First-principles data

According to GGA-PBE, Ge1 Hf1 O8 Ti1 Zr1 (space group P2) has a formation energy of -2.84 eV per atom.